Simulation summary

Q: What does PBEsol give for BaCrMoO₆ (space group #8)?
A: The mean distance between the barium site and the 6 closest atoms is 2.623 angstrom.